{"formula": "TiAlN2", "sg": "#141", "case": "I hopping between interstitial positions, I sitting on an N site, N displaced, lowest-diffusivity direction, parallel to [001]", "xc": "r²SCAN+rVV10 + harmonic transition-state theory on rescaled r²SCAN geometries and vibrations", "remark": "not checked against measurements; the small cell strains the interstitial, raising its energy; the small cell strains the saddle, raising its energy; one saddle of the network is mostly a move of host atoms, with an assumed prefactor; a lower path may have been missed; most of the impurity would be trapped at vacancies, so a measured diffusivity would be lower; reaching this path from the most stable site may cost more", "log10 diffusivity (m²/s, T = 100 °C)": -64.5, "log10 diffusivity (m²/s, T = 400 °C)": -38.7, "log10 diffusivity (m²/s, T = 800 °C)": -26.8, "Arrhenius activation energy Ea of diffusion at 400 °C [eV]": 4.28, "log₁₀[D₀/(m² s⁻¹)] at 400 °C": -6.7}
{"formula": "pristine monoclinic HfO2(-111)", "case": "one impact of a neutral 50 eV Ar atom, θ = 55°, impact parameters 1.49 Å to O at 0.6 Å below the top and 0.70 Å to Hf at 0.9 Å below the top, T = 0 K, depth z positive into the slab from the highest host atom, z < 0 above it", "xc": "r²SCAN molecular dynamics", "remark": "one trajectory, not a mean", "distance from the projectile to the nearest atom at 105.8 fs [angstrom]": 3.62}
{"formula": "In-Ga-Zn oxide (amorphous, 4:1:1 metal atomic ratio)", "case": "In atom (neighbours O at 2.07, 2.13, 2.17, 2.18, 2.33 and 2.45 Å; nearest metal Ga at 3.00 Å; 3.94 Å from the defect) at interstitial H (charge +1; as a hydroxyl; nearest metals Ga at 2.3 Å, Ga at 2.6 Å, In at 2.7 Å, Zn at 3.2 Å and In at 3.2 Å)", "xc": "r²SCAN ΔSCF", "remark": "not checked against measurements; a learned potential made the glass; without the cell's charged background, about 0.2 eV higher per unit of positive charge", "In 3d BE shift vs. mean In BE of the defect-free film [eV]": 0.28}
{"formula": "perovskite cell of 8 CaTiO3 units with 1 of its calcium atoms replaced by cadmium", "case": "zero-stress equilibrium, Pm structure, pseudocubic a ≤ b ≤ c", "xc": "DFT (LDA)", "remark": "not checked against measurements", "a-axis lattice constant [angstrom]": 3.760, "unit cell parameter b [angstrom]": 3.768, "unit cell parameter c [angstrom]": 3.771, "unit-cell volume per formula unit (V/Z) [Å³]": 53.40}
{"formula": "β-Si3N4(0001) (6.0 NH2/nm², 6.0 NH/nm²)", "case": "N atom (in C4H12N2Si; bonded to 2 C and Si; accepting an H bond from N; one of 2 alike) of the adsorbed product of the step N-SiH(NMe2)2* + H → N-Si(NMe2)2* + H2 (earlier: SiH(NMe2)3 binds at N-H and loses NMe2 as HNMe2), areal coverage of 0.67 per square nanometer", "xc": "r²SCAN ΔSCF on r²SCAN+rVV10 geometries", "remark": "not checked against measurements; the product may have lower forms", "shift in nitrogen 1s binding energy from that of nitrogen bonded to 2 C and Si in tris(dimethylamino)silane vapour [eV]": -1.06, "initial-state component of the N 1s chemical shift with respect to N with one Si and 2 C neighbours in tris(dimethylamino)silane vapour [eV]": -0.03, "screening contribution to the N 1s binding-energy shift relative to N bonded to 2 C and Si in tris(dimethylamino)silane vapour [eV]": -1.03}
{"formula": "parallel bilayer of Bi2Te3 in AbCaB AbCaB stacking", "case": "sites labeled bottom to top, uppercase for anions and lowercase for cations", "xc": "optB86b-vdW", "remark": "not checked against measurements", "interlayer shear mode frequency in the rigid-layer approximation [cm-1]": 8.7, "interlayer breathing mode frequency in the rigid-layer approximation [cm-1]": 18.2}
{"formula": "atom of carbon bound to the silicon-terminated (10-12) face of TaSi2 already covered with 5.9 oxygen atoms per square nanometer", "case": "cell cross-section 1.53 nm^2", "xc": "optB88-vdW//rev-vdW-DF2", "remark": "the same calculation in rev-vdW-DF2 missed its lab check on clean surfaces; the surface itself rearranges", "ΔE_form (ref. CH4(g) and H2(g)) [eV]": 1.44, "change in adsorption energy relative to the clean surface (positive = weaker binding) [eV]": -0.36}
{"formula": "N dangling bond (backed by two Si) near the interface of Si3N4 on GaN(1-100)", "case": "3.1 Å into the amorphous Si3N4 from interface 1, total charge 0, reaction: N• + H2 → N-H + H", "xc": "RPBE + transition-state theory with a kT/h prefactor", "remark": "one path at one site in one model; not checked against measurements", "log₁₀ of the forward reaction rate (s⁻¹) including zero-point energy at 125 °C": 9.9, "log₁₀ of the forward reaction rate (s⁻¹) including zero-point energy at 400 °C": 11.4, "base-10 logarithm of the reverse rate constant (s⁻¹) including zero-point energy at 125 °C": 2.5, "base-10 logarithm of the reverse rate constant (s⁻¹) including zero-point energy at 400 °C": 7.0}
{"formula": "*CH3OH → *CH2OH + *H on NiAl(100) (Al-terminated)", "xc": "harmonic transition-state theory on RPBE//rev-vdW-DF2", "log10 of the forward rate constant in s⁻¹ at 200 °C": -0.8, "log10 of the forward rate constant in s⁻¹ at 300 °C": 1.4, "log10 of the forward rate constant in s⁻¹ at 400 °C": 3.0, "log10(k_rev/s⁻¹) at 300 °C, per site at unit coverages": -3.0, "log10 of the reactive uptake coefficient per gas-surface collision at T = 300 °C": -10.7}
{"formula": "zircon-type ZrSiO4", "case": "La_{Zr}–V_{O} pair, charge 0, spin 1/2, about Cs symmetry, nucleus: Zr with 8 O at 2.10 to 2.28 Å, 3.64 Å from the atom with the most spin", "xc": "hybrid DFT (HSE06)", "remark": "this charge is never the stable one; the isotropic part is numerically unsure by about 3 MHz; the isotropic part lacks core polarization", "zirconium-91 principal hyperfine coupling (smallest in magnitude) [MHz]": -13.5, "⁹¹Zr principal hyperfine coupling constant of intermediate magnitude [MHz]": -13.6, "largest-magnitude principal value of the ⁹¹Zr hyperfine tensor [MHz]": -20.5}
{"formula": "hydroxylated α-Al2O3(0001), with 15.3 bridging OH per nm², then modified (OH replaced by Cl: 15.3 per nm²)", "case": "recoil ejection of Al2Cl5 from the surface, kick along the outward normal to the group Al2Cl5 as a whole, which has 2 Al-Cl bonds to the surface and whose Al lies 1.71 Å below the highest atom, 1.37 nm² cell at 0 K", "xc": "RPBE on r²SCAN geometries", "remark": "not checked against measurements", "energy to remove a neutral Al2Cl5 fragment to infinity without any relaxation [eV]": 3.87}
{"formula": "*MoF2 → *MoF + *F on Mo5Si3(110) (Si-terminated)", "xc": "harmonic transition-state theory on r²SCAN+rVV10//rev-vdW-DF2", "remark": "the same calculation in rev-vdW-DF2 missed its lab check on barriers; no saddle, as the path falls straight to the products", "log10 of the forward rate constant in s⁻¹ at 200 °C": 12.3, "log10 of the forward rate constant in s⁻¹ at 300 °C": 12.4, "log10 of the forward rate constant in s⁻¹ at 400 °C": 12.4, "log10(k_rev/s⁻¹) at 300 °C, per site at unit coverages": 8.1}
{"formula": "partially F-terminated AlN(0001) (three F to every four top Al atoms)", "case": "Hf atom (bonded to 4 N, and to 2 F of the surface) of intact adsorbed Hf(NMe2)4, areal coverage of 1.00 per square nanometer", "xc": "HSE06 ΔSCF on r²SCAN+rVV10 geometries", "remark": "its lab check passed, but had no case like this; the slab has an unscreened polarization field; partly dissociated, with a bond stretched by over 18%; the slab's own field lowers the top's lines by roughly 0.55 eV against the substrate's; its calibration, in a metal, may not carry over; a bond of the surface opens; less sure for a transition metal in a compound", "Hf 4f7/2 BE (vs. E_vac of the adsorbate-free surface, one-point calibration to experiment) [eV]": 22.26}
{"formula": "(V_O + H) near the interface of β-Ga2O3(-201) with overlying amorphous Al2O3", "case": "at a depth of 5.0 Å in amorphous Al2O3 from interface 1", "xc": "hybrid DFT (HSE06)", "remark": "one site in one model; not checked against measurements", "hydrogen binding energy (positive when bound, relative to the free atom) for a charge-conserving reaction at q = +1 [eV]": 3.75}
{"formula": "AlAs (F-43m) with Sn on 1.56% of the Al sites (3.4×10²⁰ cm⁻³)", "case": "periodic array of neutral dopants, at the undoped r2SCAN lattice, no spin-orbit coupling", "xc": "TASK on r²SCAN geometries", "remark": "not checked against measurements; dopant states pin the Fermi level, so the carrier count is an estimate", "doping-induced valence band edge shift (aligned at the host cores) [eV]": -0.009, "unfolded weight at the valence band edge Ev [%]": 99, "Sn character at the top of the valence band [%]": 0.6, "minority-spin VBM minus majority-spin VBM [eV]": 0.006, "EC(doped) − EC(undoped) with the host cores aligned [eV]": -0.025, "spectral weight retained by the conduction band edge [%]": 100}
{"formula": "polar orthorhombic (Pca21) HfO2 with La on 6.25% of the cation sites and Ta on 6.25% of the cation sites", "case": "(001) film at 0% biaxial strain, one quasi-random Hf28La2Ta2O64 cell, uniform polarization reversal through the tetragonal structure", "xc": "r²SCAN+rVV10", "remark": "not checked against measurements; the tetragonal structure is distorted", "transition-state energy for polarization switching, relative to the initial polar state [meV per formula unit]": 56.7, "energy difference between the reversed and initial states at fixed dopant positions [meV per formula unit]": -6.3, "half the switched polarization along c [μC/cm²]": 51.7}
{"formula": "wurtzite gallium nitride", "case": "Ge_{Ga}–Mn_{Ga} pair, most stable geometry for each charge state", "xc": "hybrid DFT (HSE06)", "remark": "not checked against measurements", "thermodynamic transition level ε(+1/0) relative to the valence band maximum at a hydrostatic volumetric strain of -1.5% [eV]": 1.263, "thermodynamic transition level ε(+1/0) relative to the valence band maximum at a hydrostatic volumetric strain of +1.5% [eV]": 1.173, "defect level E(+1/0) − Ev, (001) biaxial strain of +2% [eV]": 1.154, "(+1/0) charge transition level above the VBM at -1% strain under uniaxial stress along [100], most favorable defect orientation [eV]": 1.173, "(+1/0) charge transition level above the VBM at +1% strain under uniaxial stress along [100], most favorable defect orientation [eV]": 1.195}
{"formula": "amorphous ternary oxide containing gallium and zinc in a mole ratio of 1 to 5", "case": "Zn atom (bonded to 4 O; 3.75 Å from the defect) at interstitial H (charge -1; as H on metal; nearest metals Zn at 1.8 Å, Zn at 1.8 Å, Zn at 2.6 Å, Zn at 2.8 Å and Zn at 2.8 Å)", "xc": "DFT (r2SCAN)", "remark": "such values missed their lab check; a learned potential made the glass; usually not the lowest form at this charge", "⁶⁷Zn C_Q [MHz]": -19.2, "ηQ": 0.79}
{"formula": "Sb monomer on Pd(111)", "xc": "DFT-PBEsol", "nearest Pd neighbor distance at the minimum-energy binding site [angstrom]": 2.51, "adatom height at the lowest-energy site, relative to the outermost atom of the clean surface [angstrom]": 1.92, "Bader partial charge at the energetically preferred site [e]": 0.62, "abs(ms) of the adatom from Hirshfeld partitioning, lowest-energy adsorption site [Bohr magnetons]": 0.00, "ΔE_hcp-fcc [eV]": -0.025}
{"formula": "diamond cubic Si", "sg": "Fd-3m", "case": "interstitial Si, net spin 0 μB at charge +2 and 1 μB at charge +1", "xc": "DD-r²SCAN", "remark": "one charge is never the lowest (negative U); such values missed their lab check", "E_opt (vertical), electron photoionization to the conduction band from charge +1 [eV]": 0.93, "Eem for hole capture at q = +1 (vertical, if radiative) [eV]": 0.22}
{"formula": "4H-SiC (P63mc) doped with oxygen to 3.0×10²¹ cm⁻³ (6.25% of the carbon sites)", "case": "supercell with periodic neutral dopants, hexagonal site, 4 nearest-neighbour Si, lattice vectors of the undoped host (r2SCAN), site symmetry m, scalar-relativistic (no SOC)", "xc": "TASK on r²SCAN geometries", "remark": "not checked against measurements; the structure may be peculiar to so small a cell; another form is close in energy, and other methods may prefer it", "calculated mean in-gap impurity-band position ⟨EIB⟩ − E_VBM [eV]": 1.42, "calculated lowest energy of the dopant-induced band in the gap, referenced to the top of the valence band [eV]": 0.35, "calculated high-energy edge of the impurity band in the forbidden gap, measured from the top of the valence band [eV]": 1.94, "fractional occupation of the impurity band in the band gap [%]": 100, "weight of the in-gap impurity states on the O site [%]": 5, "projection of the in-gap impurity band onto the atoms adjacent to O [%]": 43}
{"formula": "Co(0001) (clean surface)", "case": "surface Co atom (bonded to 9 Co, and to I of the adsorbate; 0.1 Å above the adsorbate-free surface's top heavy atom; one of 2 alike) beside intact adsorbed EtI, areal coverage of 1.19 per square nanometer", "xc": "RPBE ΔSCF on r²SCAN+rVV10 geometries", "remark": "its lab check passed, but had no case like this; its calibration, in a metal, may not carry over; at best metastable, as a reacted form is lower; about the mean of a spin-split line", "Co 2p3/2 core-level binding energy relative to EF (calibrated against one experimental peak) [eV]": 778.12}
{"formula": "Si52N56H16 model of Si-rich a-SiN:H with 13% hydrogen content", "case": "reaction Si-Si + H2 → Si-H + H-Si of one molecule with one Si-Si bond, at one 2.26 Å bond picked for a low transition state, with the attacked Si bonded to 3 N and 1 Si, and the leaving Si to 3 N and 1 Si at angles of 96°, 109° and 122° to the bond, with the molecule beside it, before it reacts", "xc": "r²SCAN+rVV10", "remark": "the glass is a bond-switching model", "Si–Si distance between the attacked center and the leaving atom [angstrom]": 2.26, "interatomic distance from the attacked Si center to the attacking H of the reacting molecule [angstrom]": 3.41, "distance between the molecule's attacking and transferred hydrogen atoms [angstrom]": 0.75, "distance between the leaving Si and the transferred H [angstrom]": 6.19}
{"formula": "monoclinic zirconia", "sg": "#14", "case": "Zn_{Zr} center, net magnetization 1 μB (q = -1), 0 μB (q = -2)", "xc": "r²SCAN + one-dimensional multiphonon theory with HSE06 coupling", "remark": "one charge is never the lowest (negative U); the host also self-traps holes; from an extrapolated curve; other routes probably dominate; such values missed their lab check badly, and real capture can be far faster", "direct nonradiative multiphonon hole capture cross section at room temperature, initial charge state -2 [cm²]": 2.8e-15}